Computed values

Th2Ni7 (R-3m)
functional: r2SCAN
remark: metallic, and in good metals electrons carry most of the heat
bulk over shear modulus: 2.71
longitudinal sound speed: 4.59 km/s
transverse sound speed: 2.28 km/s
mean sound speed: 2.56 km/s
Debye temperature: 313 K
minimum lattice thermal conductivity: 0.86 W/(m K)

BaCoIrP2 (I-4m2)
functional: r2SCAN
field gradient Vzz (Ba): -9.80 ×10²¹ V/m²
field gradient's asymmetry (Ba): 0.00
quadrupole coupling size (Ba): 55.9 MHz
highest NQR line (Ba): 28.0 MHz
field gradient Vzz (Co): -3.95 ×10²¹ V/m²
field gradient's asymmetry (Co): 0.00

Cu4Al (I4/m)
functional: r2SCAN
shear modulus: 49.2 GPa
Young's modulus: 133 GPa
Poisson ratio: 0.36
density: 7.83 g/cm³
hydrostatic bulk modulus: 154 GPa
universal anisotropy index: 4.9

MgCdSe2 (P3m1)
functional: r2SCAN+rVV10
shear modulus: 15.1 GPa
Young's modulus: 41.3 GPa
Poisson ratio: 0.37
density: 4.49 g/cm³
hydrostatic bulk modulus: 52.0 GPa
universal anisotropy index: 0.18